compound, space group, system, method, remark, result
Cr1 Ni4 Tl1, #156, -, PBE, -, maximum atom-resolved spin moment 3.220 μ_B
Bi1 Sb1 Te3, #160, -, r2SCAN+D3(BJ), -, mean atomic volume 33.8 A^3/atom
θ-Ga2Cu, -, -, LDA, -, average DOS within approximately ±0.2 eV of the Fermi level 0.316 states/eV per atom; average vF 11.16 10⁵ m/s
TlGaS2, -, sheet, PET-MAD-S 1.6 (machine-learned potential), without LO-TO splitting, highest-frequency Γ mode without LO–TO splitting 316 cm^-1